First-principles data

BeMoN2 [R3m, no. 160] by the RPA on formation and cohesion (on r²SCAN's orbitals) -> formation energy in the random phase approximation -0.80 eV/atom, atomisation energy per atom within the random phase approximation (RPA) 5.57 eV/atom
Mg2SeBr2 [R-3m, no. 166] by the RPA on formation and cohesion (on r²SCAN's orbitals) -> formation energy in the random phase approximation -1.68 eV/atom, atomisation energy per atom within the random phase approximation (RPA) 3.17 eV/atom
CaMg(BO3)F [Pnma, no. 62] by the RPA on formation and cohesion (on r²SCAN's orbitals) -> formation energy in the random phase approximation -3.24 eV/atom, atomisation energy per atom within the random phase approximation (RPA) 5.61 eV/atom
Zr4PtSi4 [C2/m, no. 12] by the RPA on formation and cohesion (on r²SCAN's orbitals) (remark: from hcp Zr) -> formation energy in the random phase approximation -1.00 eV/atom
B2AsP [I-42d, no. 122] by the RPA on formation and cohesion (on r²SCAN's orbitals) (remark: from grey As) -> formation energy in the random phase approximation -0.33 eV/atom
Ti5Si3C [P6_3/mcm, no. 193] by the RPA on formation and cohesion (on r²SCAN's orbitals) (remark: from hcp Ti) -> formation energy in the random phase approximation -0.80 eV/atom
ScZrTa3Os5 [R3m, no. 160] by the RPA on formation and cohesion (on r²SCAN's orbitals) (remark: from hcp Zr) -> formation energy in the random phase approximation -0.41 eV/atom
MgAl2S4 [Fd-3m] by the RPA on formation and cohesion (on r²SCAN's orbitals) -> formation energy in the random phase approximation -1.49 eV/atom, atomisation energy per atom within the random phase approximation (RPA) 4.16 eV/atom
CuSiP2 [I-42d, no. 122] by the RPA on formation and cohesion (on r²SCAN's orbitals) -> formation energy in the random phase approximation -0.10 eV/atom, atomisation energy per atom within the random phase approximation (RPA) 3.70 eV/atom
BC8N [Cc] by the RPA on formation and cohesion (on r²SCAN's orbitals) -> formation energy in the random phase approximation -0.20 eV/atom, atomisation energy per atom within the random phase approximation (RPA) 6.92 eV/atom
Li2Sc3AsS4 [R-3m] by the RPA on formation and cohesion (on r²SCAN's orbitals) (remark: from grey As) -> formation energy in the random phase approximation -1.87 eV/atom
Ti5Fe3C [P4/mmm, no. 123] by the RPA on formation and cohesion (on r²SCAN's orbitals) (remark: from hcp Ti and ferromagnetic bcc Fe) -> formation energy in the random phase approximation -0.43 eV/atom
CsCl-type ScCu by the RPA on formation and cohesion (on r²SCAN's orbitals) -> formation energy in the random phase approximation -0.27 eV/atom, atomisation energy per atom within the random phase approximation (RPA) 3.86 eV/atom
ScHS [P-6m2, no. 187] by the RPA on formation and cohesion (on r²SCAN's orbitals) -> formation energy in the random phase approximation -1.54 eV/atom, atomisation energy per atom within the random phase approximation (RPA) 4.54 eV/atom
3C-silicon carbide [F-43m, no. 216] by the RPA on formation and cohesion (on r²SCAN's orbitals) -> formation energy in the random phase approximation -0.35 eV/atom, atomisation energy per atom within the random phase approximation (RPA) 6.14 eV/atom [lab value: formation enthalpy = -65.3 kJ/mol (β, cubic, 298 K), cohesive energy = 6.15 eV per atom (zincblende)]
Be2SiON2 [I-4m2] by the RPA on formation and cohesion (on r²SCAN's orbitals) -> formation energy in the random phase approximation -1.90 eV/atom, atomisation energy per atom within the random phase approximation (RPA) 5.71 eV/atom